Calculated properties

Formula & Case & Method & Remark & Result \\
\hline
the reaction cyclo[CH2CHCHCHCH2CHCHCH]* → cyclo[CCHCH2CHCHCHCH2CH]* + H* on Rh(111) & - & harmonic transition-state theory on optB88-vdW//rev-vdW-DF2 & the same calculation in rev-vdW-DF2 missed its lab check on barriers & log10 of the forward rate constant in s⁻¹ at 200 °C 7.8; log10 of the forward rate constant in s⁻¹ at 300 °C 8.7; log10 of the forward rate constant in s⁻¹ at 400 °C 9.4; lg(k_rev/s⁻¹) at 300 °C, site-normalised, unit coverages 8.7 \\
reaction CH3NCH2* + O* → CH3NCH* + OH* on the Mo(111) surface & - & harmonic transition-state theory on RPBE//rev-vdW-DF2 & - & log10(kf/s⁻¹) at 200 °C, per site at unit coverages 5.1; log10(kf/s⁻¹) at 300 °C, per site at unit coverages 6.5; log10(kf/s⁻¹) at 400 °C, per site at unit coverages 7.5; lg(k_rev/s⁻¹) at 300 °C, site-normalised, unit coverages 9.0 \\
reaction Ru(PhEt)(chd)* → Ru(chd)* + PhEt* on Ru(0001) precovered with 0.6 PhEt per nm² & 1.59 nm² cell, PhEt: ethylbenzene, chd: 1,3-cyclohexadiene & harmonic transition-state theory on rev-vdW-DF2 & this method missed its lab check on clean surfaces' barriers; DFT didn't follow the whole path; may be too fast, as any rise to the separated fragments isn't counted & log10 of the forward rate constant in s⁻¹ at 200 °C 2.7; log10 of the forward rate constant in s⁻¹ at 300 °C 4.4; log10 of the forward rate constant in s⁻¹ at 400 °C 5.6 \\
reaction Ir(EtCp)(chd)* + O* → Ir(chd)* + cyclo[C(CH2CH3)(O)CHCHCHCH]* on Ir(111) & chd: 1,3-cyclohexadiene & harmonic transition-state theory on r²SCAN+rVV10//rev-vdW-DF2 & the same calculation in rev-vdW-DF2 missed its lab check on barriers; the path may rise further; only an estimate, as no saddle converged & log10(kf/s⁻¹) at 200 °C, per site at unit coverages 2.2; log10(kf/s⁻¹) at 300 °C, per site at unit coverages 4.1; log10(kf/s⁻¹) at 400 °C, per site at unit coverages 5.5; lg(k_rev/s⁻¹) at 300 °C, site-normalised, unit coverages -18.3 \\